Relaxed structures from a DFT study of these cases:
- C on O's site with added H near the interface of amorphous HfO2 on amorphous InGa3Zn2O8
- C on O's site near the interface of amorphous HfO2 on amorphous InGa3Zn2O8

They can include metastable forms and reference structures, such as a clean host or a free molecule. Learned potentials proposed many of the starting structures, and made any amorphous part.

A periodic cell (CGa30HHf40In10O159Zn20, charge +3), relaxed in r2SCAN:
261
Lattice="11 0 0 0 11 0 0 0 25.96" pbc="T T T"
O 8.233 1.354 0.02
Ga 0.865 4.864 0.182
O 0.618 1.313 0.383
Ga 1.848 9.364 0.468
O 0.652 8.001 0.633
O 4.269 0.028 0.686
O 4.506 5.777 0.801
O 10.181 5.864 0.95
O 3.462 8.483 0.946
Zn 4.768 1.923 1.001
In 9.768 2.413 1.1
O 7.726 9.844 1.302
Zn 7.189 0.764 1.58
In 9.847 9.919 1.589
O 1.755 5.568 1.7
O 7.268 5.983 1.686
Zn 7.021 7.99 1.693
O 1.048 10.354 1.891
Zn 5.692 4.631 1.993
Ga 1.437 1.315 2.081
O 6.237 2.698 2.121
Ga 4.489 9.781 2.079
Ga 0.381 6.94 2.226
O 3.2 2.027 2.261
O 0.636 3.076 2.307
O 9.472 0.766 2.522
Zn 2.629 3.899 2.513
Ga 8.927 5.545 2.495
In 3.414 6.802 2.483
O 9.626 8.004 2.456
O 9.006 3.68 2.666
O 5.804 0.064 2.948
O 5.25 8.088 2.871
O 1.678 7.92 3.145
O 4.209 4.881 3.348
O 3.36 10.141 3.534
Zn 7.547 2.765 3.575
O 10.613 5.815 3.588
Ga 1.531 9.711 3.621
Zn 4.031 0.975 3.794
Ga 0.103 4.07 3.772
O 1.25 0.852 3.999
O 8.169 6.121 4.217
Ga 6.914 10.65 4.345
In 9.375 7.863 4.514
O 7.385 8.897 4.536
O 10.827 9.596 4.541
In 10.184 0.718 4.558
O 1.93 4.024 4.573
Ga 5.814 7.878 4.613
O 8.12 1.017 4.87
O 3.138 6.749 4.86
O 10.457 2.913 5.071
O 6.686 3.495 5.104
Ga 3.487 4.989 5.102
Ga 7.257 5.167 5.467
O 3.739 1.707 5.552
In 1.736 2.159 5.607
O 5.82 6.318 5.554
O 6.014 0.187 5.849
Zn 5.139 2.901 6.121
Ga 3.011 7.814 6.249
O 4.777 8.55 6.159
O 2.176 9.658 6.241
O 9.767 7.92 6.522
O 10.842 0.463 6.633
Zn 10.947 9.458 6.645
Ga 7.512 1.135 6.706
Ga 10.279 3.484 6.83
O 4.043 4.457 6.792
Ga 4.829 10.308 6.886
C 2.85 10.384 7.053
O 7.858 5.201 7.231
O 10.438 5.237 7.248
Zn 5.763 7.09 7.32
O 0.983 2.942 7.358
O 6.258 2.233 7.582
O 8.989 2.352 7.555
Ga 9.072 6.631 7.647
O 1.982 7.431 7.682
O 8.305 10.768 7.767
H 3.672 2.489 8.191
O 7.406 7.627 8.196
Ga 9.909 0.606 8.251
Zn 0.845 5.9 8.287
O 5.777 10.297 8.448
In 7.557 3.621 8.685
Ga 4.087 4.803 8.72
O 0.246 9.835 8.679
O 4.481 6.754 8.756
Ga 7.431 9.398 8.823
Ga 2.035 10.421 8.862
O 3.51 2.962 9.018
Zn 5.747 1.183 9.15
Zn 1.369 2.675 9.111
O 10.154 6.897 9.247
Ga 2.771 7.439 9.446
O 5.85 4.661 9.468
O 3.335 9.242 9.528
O 2.341 5.494 9.568
O 1.839 0.851 9.93
Ga 10.633 8.684 10.039
O 9.918 1.049 10.057
O 7.178 2.027 10.119
O 8.861 9.364 10.135
In 6.243 6.65 10.164
O 8.749 4.191 10.404
O 6.336 8.844 10.437
O 4.676 0.658 10.582
O 1.285 7.84 10.593
Ga 9.479 5.868 10.714
Ga 4.742 9.831 10.682
O 1.105 3.149 10.864
Ga 8.33 0.916 11.046
Zn 0.464 0.411 11.205
In 3.253 1.985 11.191
O 8.061 6.882 11.15
Ga 1.816 4.838 11.451
Zn 7.275 3.474 11.624
O 3.535 4.017 11.555
O 10.906 5.291 11.694
Ga 7.853 8.825 11.685
O 4.987 6.67 11.817
O 0.014 9.584 11.847
In 10.274 3.118 12.118
O 7.605 10.695 12.21
O 4.45 9.346 12.388
O 8.377 2.089 12.517
Ga 4.697 5.034 12.494
Ga 1.087 8.025 12.494
O 2.055 6.297 12.787
O 2.799 0.916 12.89
O 10.979 1.256 12.867
O 6.188 4.104 12.966
Zn 5.633 8.015 13.18
O 1.259 3.705 13.374
O 10.534 7.395 13.392
O 7.529 8.236 13.372
Zn 10.333 10.359 13.499
Zn 3.41 10.193 13.658
O 9.655 4.198 13.831
Hf 0.196 5.515 13.894
O 2.069 8.592 14.037
Hf 7.384 0.79 14.117
Hf 1.592 1.918 14.136
O 4.236 5.227 14.319
Zn 8.872 7.453 14.529
O 5.719 2.018 14.724
Hf 3.143 6.919 14.709
O 8.88 10.642 14.753
O 4.886 7.924 14.956
O 0.49 10.743 15.046
Hf 5.655 4.003 15.062
O 6.08 10.599 15.246
O 8.469 2.117 15.342
O 1.624 5.675 15.358
O 3.068 2.468 15.488
O 3.227 10.6 15.521
O 7.266 5.036 15.596
O 10.029 5.939 15.624
O 0.451 2.122 15.798
Hf 9.07 4.08 15.831
Hf 9.932 0.827 16.11
Hf 4.586 0.956 16.127
O 7.918 7.836 16.161
Hf 1.52 9.44 16.178
Hf 6.146 8.85 16.406
O 2.685 7.677 16.59
O 10.96 8.086 16.7
O 5.346 3.975 17.04
O 10.929 4.091 17.044
Hf 0.647 6.183 17.079
Hf 1.829 2.978 17.166
O 10.12 10.367 17.503
O 5.964 1.237 17.593
O 5.453 7.211 17.558
O 8.405 4.27 17.747
Hf 9.113 8.48 17.733
Hf 6.823 5.645 17.795
O 3.489 1.843 17.88
O 9.518 1.822 17.882
O 7.472 9.695 17.857
O 4.905 9.763 17.856
O 2.123 10.065 17.914
O 2.159 4.821 18.004
Hf 3.665 8.098 18.423
O 1.047 1.794 18.605
O 8.217 6.844 18.697
Hf 5.272 2.849 18.791
Hf 10.041 3.638 18.903
O 10.73 5.748 18.906
O 1.64 7.507 18.974
Hf 6.392 10.938 19.167
Hf 10.065 0.411 19.253
Hf 2.678 0.482 19.316
O 6.059 4.783 19.417
O 10.121 8.416 19.529
O 3.822 6.462 19.66
O 6.905 2.114 19.809
Hf 1.776 5.618 19.907
O 4.637 0.933 19.983
O 3.27 9.424 20.085
O 8.329 10.805 20.077
O 0.774 10.789 20.184
O 0.725 3.9 20.33
O 8.87 4.523 20.315
O 4.166 3.435 20.412
Hf 9.453 6.497 20.445
O 9.849 2.072 20.465
Hf 0.954 8.767 20.482
O 6.111 9.704 20.844
O 2.387 1.557 21.146
Hf 4.74 5.319 21.136
Hf 7.614 3.242 21.292
O 0.394 6.78 21.264
O 8.046 7.665 21.335
Hf 0.585 2.265 21.485
O 2.656 5.578 21.732
Hf 8.048 9.621 21.737
Hf 4.376 9.033 21.856
O 10.224 9.49 21.854
Hf 4.232 1.994 21.965
O 6.633 4.898 21.98
O 5.261 7.155 22.021
O 2.286 8.424 22.116
O 4.305 10.957 22.534
O 6.236 2.143 22.552
O 9.116 5.728 22.586
O 8.714 2.741 22.945
O 4.235 3.952 22.876
Hf 7.189 6.678 22.945
Hf 1.631 6.756 23.033
O 0.538 3.437 23.116
O 0.421 0.931 23.215
O 6.998 8.761 23.375
O 8.628 10.713 23.452
Hf 10.631 10.155 23.645
Hf 9.72 4.281 23.808
O 0.297 8.208 23.866
O 3.202 1.725 24.017
O 4.192 8.912 24.026
Hf 7.118 2.221 24.42
O 3.066 6.306 24.417
O 0.297 5.773 24.503
O 5.758 5.941 24.495
Hf 3.966 10.87 24.548
Hf 1.3 2.141 24.65
Hf 4.13 4.446 24.736
O 6.132 0.305 24.769
O 8.331 6.917 24.787
O 1.954 10.371 24.929
O 8.052 4.001 25.009
Hf 7.471 9.835 25.044
Hf 4.562 7.429 25.339
Hf 10.2 7.355 25.305
O 5.437 3.013 25.415
O 10.688 3.491 25.529
O 2.341 3.791 25.538
O 9.63 9.456 25.452
Zn 7.262 5.561 25.761
O 6.178 8.426 25.934

A periodic cell (CGa30HHf40In10O159Zn20, charge +3), relaxed in r2SCAN:
261
Lattice="11 0 0 0 11 0 0 0 25.96" pbc="T T T"
O 8.21 1.353 0.04
Ga 0.863 4.85 0.17
O 0.588 1.291 0.375
Ga 1.843 9.345 0.463
O 0.63 7.995 0.635
O 4.308 0.007 0.692
O 4.5 5.763 0.802
O 10.17 5.851 0.944
O 3.453 8.458 0.939
Zn 4.79 1.91 0.987
In 9.758 2.403 1.096
O 7.732 9.811 1.296
Zn 7.213 0.72 1.612
In 9.85 9.893 1.586
O 1.747 5.551 1.688
O 7.262 5.963 1.686
Zn 7.022 7.965 1.691
O 1.04 10.334 1.884
Zn 5.678 4.627 2.002
Ga 1.418 1.297 2.066
Ga 4.514 9.735 2.059
O 3.18 2.022 2.205
O 6.206 2.701 2.158
Ga 0.371 6.915 2.22
O 0.625 3.056 2.303
O 9.452 0.743 2.519
Zn 2.619 3.889 2.512
Ga 8.921 5.538 2.498
In 3.41 6.79 2.479
O 9.61 7.98 2.462
O 9.011 3.67 2.676
O 5.261 8.067 2.885
O 5.823 0.037 2.974
O 1.672 7.886 3.138
O 4.188 4.887 3.362
O 3.36 10.097 3.494
Zn 7.549 2.758 3.579
O 10.606 5.795 3.587
Ga 1.536 9.679 3.607
Zn 4.021 0.934 3.678
Ga 0.08 4.046 3.764
O 1.243 0.834 3.984
O 8.164 6.11 4.225
Ga 6.903 10.661 4.407
In 9.361 7.854 4.519
O 10.831 9.573 4.527
In 10.185 0.697 4.552
O 1.917 4.031 4.567
Ga 5.798 7.89 4.646
O 7.377 8.905 4.586
O 8.125 1.031 4.876
O 3.152 6.786 4.896
O 10.469 2.894 5.082
O 6.704 3.485 5.131
Ga 3.456 5.018 5.118
O 3.728 1.614 5.43
Ga 7.258 5.17 5.487
In 1.766 2.151 5.579
O 5.815 6.314 5.562
O 6.055 0.23 5.936
Zn 5.04 2.867 5.879
O 4.806 8.571 6.224
O 2.187 9.65 6.246
Ga 3.047 7.813 6.317
O 9.833 7.866 6.515
O 10.783 0.416 6.631
Zn 10.986 9.425 6.614
Ga 7.568 1.179 6.73
O 4.045 4.398 6.764
Ga 10.35 3.429 6.852
Ga 4.836 10.35 6.959
C 2.846 10.371 7.076
O 7.857 5.245 7.255
Zn 5.776 7.037 7.348
O 1.024 2.838 7.361
O 10.407 5.144 7.43
O 6.096 2.269 7.519
O 8.936 2.386 7.519
Ga 9.073 6.667 7.686
O 1.994 7.417 7.728
H 5.998 3.197 7.801
O 8.284 10.79 7.797
O 7.405 7.686 8.182
Ga 9.956 0.461 8.303
Zn 0.849 5.885 8.368
O 5.736 10.462 8.546
O 0.231 9.843 8.694
In 7.875 3.71 8.807
Ga 4.114 4.637 8.751
O 4.497 6.637 8.772
Ga 7.366 9.454 8.85
Ga 2.056 10.371 8.894
Zn 1.736 2.649 9.054
O 3.745 2.828 9.141
Zn 5.447 1.442 9.249
O 10.156 6.929 9.285
O 6 4.61 9.361
Ga 2.815 7.387 9.484
O 3.39 9.202 9.51
O 2.354 5.456 9.603
O 1.902 0.786 9.973
O 7.161 2.086 10.039
O 9.881 1.056 10.056
Ga 10.633 8.703 10.08
O 8.847 9.382 10.137
In 6.249 6.619 10.151
O 6.318 8.823 10.429
O 8.85 4.202 10.566
O 1.312 7.857 10.602
Ga 4.755 9.851 10.703
O 4.802 0.668 10.845
O 1.12 3.133 10.79
Ga 9.53 5.93 10.799
Ga 8.262 0.919 11.007
O 8.057 6.882 11.146
Zn 0.468 0.459 11.196
In 3.284 1.992 11.243
Ga 1.83 4.788 11.466
Zn 7.216 3.436 11.636
O 3.54 4.018 11.665
O 10.968 5.314 11.709
Ga 7.836 8.831 11.678
O 5.005 6.659 11.8
O 0.023 9.597 11.847
In 10.27 3.126 12.075
O 7.561 10.693 12.186
O 4.365 9.27 12.372
O 8.332 2.073 12.495
Ga 4.693 5.065 12.55
Ga 1.103 8.021 12.504
O 2.084 6.31 12.824
O 2.744 0.895 12.911
O 10.935 1.27 12.854
O 6.209 4.152 12.986
Zn 5.619 8.019 13.173
O 1.253 3.697 13.347
O 10.518 7.378 13.36
O 7.517 8.235 13.364
Zn 10.328 10.379 13.484
Zn 3.399 10.189 13.653
O 9.666 4.192 13.821
Hf 0.213 5.507 13.897
Hf 7.359 0.793 14.097
Hf 1.54 1.907 14.137
O 2.032 8.598 14.076
O 4.263 5.242 14.377
Zn 8.869 7.446 14.516
O 5.687 2.023 14.707
Hf 3.136 6.923 14.727
O 8.87 10.654 14.727
O 4.879 7.936 14.954
O 0.495 10.791 15.041
Hf 5.696 4.01 15.068
O 6.069 10.603 15.241
O 8.428 2.125 15.333
O 1.631 5.653 15.375
O 3.01 2.434 15.498
O 3.236 10.576 15.529
O 7.297 5.047 15.608
O 10.041 5.936 15.621
O 0.372 2.177 15.779
Hf 9.097 4.071 15.831
Hf 9.9 0.837 16.099
Hf 4.566 0.962 16.117
O 7.919 7.847 16.147
Hf 1.505 9.454 16.17
Hf 6.141 8.851 16.399
O 2.666 7.676 16.602
O 10.955 8.09 16.693
O 5.36 3.971 17.04
O 10.93 4.108 17.068
Hf 0.653 6.193 17.086
Hf 1.805 2.98 17.163
O 5.453 7.205 17.55
O 10.121 10.37 17.486
O 5.945 1.23 17.587
O 8.411 4.269 17.749
Hf 9.109 8.483 17.723
Hf 6.827 5.641 17.796
O 7.474 9.702 17.846
O 9.498 1.825 17.877
O 3.477 1.853 17.884
O 4.908 9.749 17.868
O 2.118 10.063 17.914
O 2.164 4.814 18.013
Hf 3.664 8.094 18.422
O 1.027 1.781 18.591
O 8.219 6.847 18.691
Hf 5.264 2.845 18.786
Hf 10.031 3.639 18.91
O 10.731 5.75 18.916
O 1.635 7.501 18.977
Hf 10.058 0.41 19.24
Hf 6.384 10.932 19.159
Hf 2.672 0.479 19.309
O 6.06 4.778 19.42
O 10.12 8.42 19.522
O 3.822 6.462 19.662
O 6.899 2.109 19.801
Hf 1.772 5.61 19.908
O 4.63 0.926 19.981
O 3.26 9.421 20.085
O 8.325 10.799 20.073
O 0.764 10.791 20.186
O 0.722 3.889 20.332
O 8.869 4.527 20.329
O 4.164 3.429 20.413
Hf 9.451 6.502 20.443
O 9.84 2.067 20.459
Hf 0.952 8.766 20.479
O 6.105 9.697 20.837
O 2.383 1.551 21.142
Hf 4.739 5.313 21.133
Hf 7.603 3.236 21.285
O 0.388 6.779 21.267
O 8.037 7.66 21.334
Hf 0.579 2.249 21.479
O 2.653 5.572 21.732
Hf 8.038 9.617 21.732
Hf 4.37 9.025 21.852
O 10.213 9.476 21.853
Hf 4.228 1.984 21.96
O 6.63 4.892 21.983
O 5.255 7.146 22.025
O 2.282 8.419 22.115
O 6.232 2.135 22.547
O 4.303 10.947 22.533
O 9.111 5.734 22.611
O 8.71 2.729 22.937
O 4.231 3.941 22.874
Hf 7.183 6.673 22.948
Hf 1.627 6.751 23.029
O 0.539 3.417 23.114
O 0.42 0.914 23.21
O 6.981 8.755 23.37
O 8.619 10.705 23.45
Hf 10.619 10.144 23.64
Hf 9.723 4.262 23.799
O 0.299 8.203 23.87
O 3.205 1.712 24.021
O 4.183 8.899 24.023
Hf 7.12 2.205 24.414
O 3.058 6.287 24.417
O 0.291 5.762 24.498
O 5.756 5.929 24.497
Hf 3.976 10.859 24.548
Hf 1.299 2.119 24.648
Hf 4.124 4.429 24.733
O 6.138 0.292 24.756
O 8.304 6.944 24.807
O 1.967 10.373 24.943
O 8.057 3.99 25.003
Hf 7.465 9.811 25.042
Hf 10.19 7.342 25.296
Hf 4.554 7.413 25.331
O 5.445 3.003 25.41
O 9.626 9.448 25.445
O 10.685 3.478 25.524
O 2.335 3.774 25.529
Zn 7.265 5.545 25.759
O 6.147 8.432 25.951

A periodic cell (CGa30HHf40In10O159Zn20, net moment 1 μB), relaxed in r2SCAN:
261
Lattice="11 0 0 0 11 0 0 0 25.96" pbc="T T T"
O 6.296 8.399 0.01
Ga 0.864 4.852 0.242
O 0.612 1.326 0.324
Ga 1.851 9.366 0.545
O 4.282 10.988 0.65
O 4.529 5.74 0.755
O 0.558 8.079 0.833
Zn 4.795 1.894 0.952
O 10.292 5.851 0.971
O 3.466 8.456 0.968
In 9.734 2.432 1.054
O 7.747 9.952 1.307
Zn 7.304 0.843 1.692
O 1.845 5.573 1.723
O 7.204 5.896 1.708
Zn 7.14 7.996 1.766
In 9.853 9.837 1.803
O 1.087 10.41 1.904
Ga 1.418 1.329 2.062
O 3.169 2.045 2.11
O 6.236 2.631 2.149
Zn 5.702 4.587 2.076
Ga 4.499 9.787 2.102
O 0.596 3.083 2.277
Ga 0.539 6.853 2.31
O 9.129 7.83 2.332
O 9.382 0.85 2.467
O 8.955 3.746 2.538
Ga 8.925 5.63 2.498
Zn 2.619 3.843 2.645
In 3.476 6.775 2.593
O 5.811 0.043 2.925
O 5.249 8.082 2.893
O 1.714 7.979 3.24
O 4.208 4.854 3.38
O 3.38 10.269 3.501
Zn 4.168 1.109 3.646
Zn 7.627 2.831 3.6
O 10.626 5.833 3.584
Ga 1.549 9.808 3.731
Ga 0.095 4.04 3.819
O 1.189 0.842 4.015
O 10.516 9.64 4.048
O 8.186 6.103 4.253
Ga 6.802 10.656 4.408
In 10.108 0.795 4.526
In 9.245 7.916 4.477
O 1.815 3.966 4.582
O 7.29 8.914 4.634
Ga 5.731 7.884 4.67
O 8.031 0.991 4.883
O 3.121 6.628 4.918
O 10.131 2.979 4.979
O 3.846 2.289 5.08
O 6.796 3.513 5.15
Ga 3.367 4.821 5.159
Ga 7.282 5.198 5.526
O 5.85 6.344 5.617
O 5.872 0.224 5.884
In 2.031 1.582 5.851
O 1.932 9.561 5.888
Zn 5.223 2.992 6.143
Ga 2.808 7.882 6.141
O 4.638 8.548 6.149
O 10.614 0.287 6.548
O 9.796 7.883 6.468
Ga 7.443 1.131 6.704
Zn 10.986 9.368 6.694
Ga 10.312 3.415 6.753
Ga 4.597 10.314 6.849
C 2.638 10.636 6.782
O 4.059 4.484 6.868
O 0.972 2.753 7.243
O 7.876 5.194 7.293
O 10.463 5.161 7.257
Zn 5.64 7.163 7.342
O 6.228 2.239 7.626
O 8.995 2.316 7.561
Ga 9.086 6.612 7.624
O 1.954 7.447 7.712
O 8.163 10.799 7.865
Ga 9.84 0.568 8.227
Zn 0.868 5.873 8.249
O 7.363 7.622 8.19
H 3.791 2.466 8.266
O 5.607 10.227 8.422
In 7.587 3.592 8.694
O 0.226 9.822 8.684
Ga 2.081 10.351 8.659
Ga 4.1 4.798 8.752
O 4.478 6.747 8.842
Ga 7.332 9.38 8.82
Zn 1.345 2.605 9.027
O 3.492 2.951 9.046
Zn 5.764 1.087 9.143
O 10.133 6.873 9.225
O 5.866 4.618 9.537
Ga 2.744 7.435 9.458
O 2.337 5.477 9.584
O 3.249 9.222 9.644
O 1.883 0.779 9.819
Ga 10.62 8.665 10.024
O 9.913 1.019 10.054
O 7.185 1.977 10.121
O 8.846 9.339 10.144
In 6.257 6.631 10.158
O 8.779 4.137 10.459
O 6.322 8.845 10.455
O 1.216 7.767 10.612
O 4.74 0.644 10.656
Ga 9.488 5.846 10.691
Ga 4.697 9.807 10.686
O 1.101 3.11 10.798
Ga 8.334 0.86 11.045
Zn 0.508 0.377 11.113
In 3.237 1.944 11.119
O 8.072 6.85 11.167
Ga 1.816 4.804 11.414
Zn 7.218 3.402 11.594
O 3.525 3.98 11.582
O 10.922 5.273 11.684
Ga 7.857 8.794 11.684
O 5.03 6.645 11.855
O 0.042 9.592 11.863
In 10.242 3.103 12.034
O 7.617 10.66 12.24
O 4.463 9.329 12.417
O 8.354 2.05 12.528
Ga 4.697 5.004 12.488
Ga 1.083 8.021 12.49
O 0.002 1.259 12.803
O 2.071 6.295 12.801
O 2.801 0.917 12.878
O 6.191 4.072 12.975
Zn 5.643 7.999 13.197
O 1.291 3.71 13.329
O 10.544 7.374 13.399
O 7.54 8.216 13.382
Zn 10.358 10.408 13.473
Zn 3.406 10.202 13.646
O 9.692 4.158 13.821
Hf 0.217 5.494 13.87
Hf 7.394 0.774 14.108
Hf 1.576 1.93 14.087
O 2.065 8.586 14.058
O 4.251 5.207 14.334
Zn 8.893 7.453 14.527
O 5.718 2 14.731
Hf 3.149 6.901 14.699
O 8.909 10.651 14.746
Hf 5.686 3.994 15.05
O 4.893 7.904 14.982
O 0.516 10.765 15.056
O 8.461 2.111 15.347
O 6.1 10.585 15.275
O 1.637 5.649 15.357
O 3.044 2.429 15.488
O 3.267 10.564 15.529
O 7.29 5.032 15.584
O 10.049 5.929 15.615
O 0.413 2.169 15.746
Hf 9.098 4.07 15.811
Hf 9.941 0.836 16.105
Hf 4.591 0.951 16.13
O 7.939 7.863 16.16
Hf 1.541 9.436 16.165
Hf 6.151 8.838 16.427
O 2.68 7.65 16.599
O 10.972 8.088 16.708
O 5.375 3.945 17.04
Hf 1.822 2.975 17.145
O 10.942 4.096 17.052
Hf 0.664 6.184 17.074
O 10.113 10.369 17.5
O 5.95 1.2 17.615
O 5.463 7.178 17.564
O 8.419 4.261 17.725
Hf 9.121 8.481 17.748
Hf 6.832 5.616 17.805
O 9.517 1.823 17.881
O 3.488 1.855 17.888
O 4.918 9.716 17.9
O 7.474 9.681 17.903
O 2.14 10.071 17.903
O 2.17 4.814 18.006
Hf 3.668 8.077 18.433
O 1.039 1.764 18.555
O 8.225 6.835 18.685
Hf 5.269 2.83 18.805
Hf 10.046 3.639 18.899
O 10.742 5.757 18.903
O 1.648 7.509 18.993
Hf 10.076 0.41 19.25
Hf 6.408 10.934 19.221
Hf 2.672 0.485 19.322
O 6.075 4.757 19.428
O 10.129 8.431 19.548
O 3.828 6.446 19.672
O 6.915 2.089 19.796
Hf 1.778 5.617 19.919
O 4.626 0.926 19.989
O 3.261 9.413 20.096
O 8.363 10.8 20.113
O 0.776 10.779 20.183
O 0.726 3.894 20.309
O 8.854 4.522 20.27
O 4.181 3.438 20.436
Hf 9.459 6.499 20.447
O 9.854 2.075 20.458
Hf 0.964 8.762 20.52
O 6.14 9.747 20.937
O 2.36 1.604 21.127
Hf 4.737 5.322 21.181
Hf 7.605 3.259 21.28
O 0.407 6.782 21.272
O 8.049 7.688 21.314
Hf 0.553 2.291 21.522
O 2.655 5.581 21.747
Hf 8.11 9.63 21.806
Hf 4.371 9.04 21.874
O 10.274 9.468 21.933
Hf 4.203 2.011 22.003
O 6.637 4.903 21.987
O 5.295 7.178 22.013
O 2.288 8.43 22.154
O 6.221 2.139 22.499
O 9.136 5.73 22.473
O 4.224 10.962 22.519
O 8.697 2.825 22.936
O 4.24 3.978 22.909
Hf 7.237 6.681 22.949
O 0.473 3.494 23.109
Hf 1.637 6.753 23.084
O 0.438 0.944 23.223
O 7.205 8.711 23.488
O 8.681 10.766 23.485
Hf 10.681 10.154 23.739
Hf 9.659 4.394 23.87
O 3.171 1.726 24.017
O 0.335 8.2 23.963
O 4.291 8.918 24.031
Hf 7.109 2.206 24.39
O 3.115 6.368 24.414
O 0.323 5.794 24.531
O 5.799 5.973 24.475
Hf 1.271 2.213 24.643
Hf 3.928 10.861 24.552
O 6.084 0.315 24.686
O 8.49 6.59 24.742
Hf 4.145 4.493 24.794
O 1.936 10.275 24.931
O 8.035 3.936 25.061
Hf 7.512 9.959 25.139
O 5.438 3.011 25.388
Hf 10.209 7.362 25.404
Hf 4.636 7.454 25.4
O 10.677 3.516 25.513
O 2.332 3.842 25.502
O 9.627 9.423 25.494
Zn 7.208 5.492 25.811
O 8.215 1.284 25.878
